{"compound": "O at the Σ5 (001) twist grain boundary in fcc Cu", "system": "1.56 solute atoms per nm²", "method": "r2SCAN", "remark": "this method missed its lab check", "strongest-binding-site segregation energy, relative to the most stable site in bulk Cu (negative if bound) [eV]": -0.85}